Compound & Symmetry & System & Functional & Remark & Result \\
\hline
hexagonal SrW$_{6}$O$_{18}$ & P6/mmm, hexagonal & - & DFT (PBE) & - & mean density of states in a window of roughly ±0.4 eV centred on E$_{F}$ 0.164 states/eV per atom \\
hexagonal LuFeO$_{3}$ & P6$_{3}$cm, hexagonal & [0001] axis strained uniaxially by -1.6% & DFT (PBE) & doubtful & mean density of states in a window of roughly ±0.4 eV centred on E$_{F}$ 0.522 states/eV per atom; spin polarization ratio near the Fermi energy -12.01 % \\
Co3NiSi8 & Pm-3m & at 8 GPa & r2SCAN meta-GGA & - & mean density of states in a window of roughly ±0.4 eV centred on E$_{F}$ 0.266 states/eV per atom \\
Fe2CoNiB4 & Pm & +5.4% shear strain between [001] and [010] & DFT (PBEsol) & - & mean density of states in a window of roughly ±0.4 eV centred on E$_{F}$ 0.572 states/eV per atom; spin polarization ratio near the Fermi energy -33.52 %; maximum atom-resolved spin moment 0.784 μ_B; strain energy 14.54 meV/atom; shear stress 11.25 GPa \\
monoclinic Ta$_{4}$Co$_{7}$Cu & C2/m, monoclinic & - & DFT-LDA & - & mean density of states in a window of roughly ±0.4 eV centred on E$_{F}$ 1.348 states/eV per atom \\
monoclinic W$_{5}$Ge$_{4}$Si$_{6}$ & Cm, monoclinic & +2% (001) biaxial strain, out-of-plane dimension fixed & r2SCAN meta-GGA & - & mean density of states in a window of roughly ±0.4 eV centred on E$_{F}$ 0.152 states/eV per atom \\
trigonal Ta$_{4}$MoN$_{4}$Cl$_{4}$ & P3m1, trigonal & - & rev-vdW-DF2 & - & mean density of states in a window of roughly ±0.4 eV centred on E$_{F}$ 0.480 states/eV per atom \\
orthorhombic NiWO$_{4}$ & Cmmm, orthorhombic & spin-unpolarized & optB88-vdW & doubtful & mean density of states in a window of roughly ±0.4 eV centred on E$_{F}$ 0.586 states/eV per atom \\
monoclinic AgCuIn & Cm, monoclinic & (001) in-plane biaxial strain of +3% & rev-vdW-DF2 & - & mean density of states in a window of roughly ±0.4 eV centred on E$_{F}$ 0.251 states/eV per atom \\
monoclinic TaWMo$_{2}$Se$_{8}$ & Cm, monoclinic & [010] axis strained uniaxially by +2.25% & GFN1-xTB (tight binding) & - & mean density of states in a window of roughly ±0.4 eV centred on E$_{F}$ 0.311 states/eV per atom; strain energy 4.291 meV/atom; uniaxial tensile stress (negative in compression) 3.001 GPa \\
FeNi2O4 & Fd-3m & - & MS2 & doubtful & mean density of states in a window of roughly ±0.4 eV centred on E$_{F}$ 0.733 states/eV per atom \\
orthorhombic Sn$_{2}$WMoSe$_{8}$ & Imm2, orthorhombic & - & r2SCAN meta-GGA & - & mean density of states in a window of roughly ±0.4 eV centred on E$_{F}$ 0.186 states/eV per atom \\
tetragonal ZnCdPbO$_{3}$ & P4mm, tetragonal & under 1.5 GPa pressure & DFT-LDA & - & mean density of states in a window of roughly ±0.4 eV centred on E$_{F}$ 0.067 states/eV per atom \\
Ti$_{3}$C$_{2}$Si MAX phase & - & (0001) in-plane biaxial strain of -1.6% & DFT (PBEsol) & - & mean density of states in a window of roughly ±0.4 eV centred on E$_{F}$ 0.307 states/eV per atom; strain energy 8.311 meV/atom; half-trace of the in-plane stress tensor (compression negative) -7.085 GPa \\
MnFeCo & I4mm & - & DFT (PBEsol) & - & mean density of states in a window of roughly ±0.4 eV centred on E$_{F}$ 1.462 states/eV per atom; maximum atom-resolved spin moment 1.779 μ_B \\
LaCoAl4 & Pmma & -2.4% uniaxial strain along [001] & SCAN & - & mean density of states in a window of roughly ±0.4 eV centred on E$_{F}$ 0.254 states/eV per atom \\
CuIn2Al3O8 & Cm & +1.6% biaxial strain in the (001) plane, other dimensions held & DFT-LDA & - & mean density of states in a window of roughly ±0.4 eV centred on E$_{F}$ 0.111 states/eV per atom; maximum atom-resolved spin moment 0.076 μ_B \\
orthorhombic MnCoNi$_{2}$ & Pmmm, orthorhombic & [001] axis strained uniaxially by +0.5% & r2SCAN meta-GGA & - & mean density of states in a window of roughly ±0.4 eV centred on E$_{F}$ 0.869 states/eV per atom; maximum atom-resolved spin moment 3.380 μ_B \\
orthorhombic CuNiSeTe & Pmm2, orthorhombic & with the lattice vectors of CuFeSeTe & DFT-LDA & - & mean density of states in a window of roughly ±0.4 eV centred on E$_{F}$ 0.975 states/eV per atom \\
Ni3B & Pnma & -1.2% uniaxial strain along [010] & DFT-LDA & - & mean density of states in a window of roughly ±0.4 eV centred on E$_{F}$ 0.886 states/eV per atom \\
tetragonal CsFe$_{2}$SiAs & I4mm, tetragonal & alternating spin-up and spin-down (100) planes & DFT (PBEsol) & - & mean density of states in a window of roughly ±0.4 eV centred on E$_{F}$ 0.895 states/eV per atom; maximum atom-resolved spin moment 1.314 μ_B; E − E$_{FM}$ (reference started ferromagnetic) 41.43 meV per Fe atom \\
tetragonal CoGe$_{3}$ & P4$_{2}$/mnm, tetragonal & - & WC & - & mean density of states in a window of roughly ±0.4 eV centred on E$_{F}$ 0.527 states/eV per atom \\
orthorhombic VCoSi & Pnma, orthorhombic & [001]–[010] shear strain: +1.12% & r²SCAN+rVV10 & - & mean density of states in a window of roughly ±0.4 eV centred on E$_{F}$ 0.618 states/eV per atom \\
rhombohedral FeCoO$_{2}$ & R-3m, rhombohedral & - & DFT (PBEsol) & - & mean density of states in a window of roughly ±0.4 eV centred on E$_{F}$ 1.002 states/eV per atom; spin polarization ratio near the Fermi energy -65.91 %; maximum atom-resolved spin moment 3.613 μ_B; ΔE relative to the P3m1 configuration -5.740 meV/atom \\